First-principles data

| formula | symmetry | case | functional | remark | result |
|---|---|---|---|---|---|
| chlorine transfer from adsorbed SiCl₂N(CH₃)₂ to the Si-terminated (10-11) surface of hexagonal MoSi₂ to form adsorbed SiClN(CH₃)₂ | - | - | rev-vdW-DF2 | not checked against measurements | reaction energy (each species adsorbed separately) -0.63 eV |
| diamond cubic elemental silicon | Fd-3m | Ta_{Si} | r2SCAN with HSE06 band edges | such peaks were too low in GaN | emission peak if radiative (electron capture at charge +1) 0.40 eV |
| wolfram | Im-3m | Os solute substituting for W at the edge dislocation with Burgers vector 1/2⟨111⟩, slip vector 1/2⟨111⟩ on (110), line sense along ⟨112⟩, one defect per 7.7 Å of dislocation length | DFT-PBEsol | the same calculation in r2SCAN missed its lab check | binding energy to the dislocation (positive if they attract) 1.11 eV |
| hafnon (hafnium(IV) silicate) | - | Al_{Si}, q = -1, D2d | DFT-r2SCAN | - | mean distance from Al to 4 O neighbours (for the defect's Al) 1.725 Å; net spin moment 0 μB |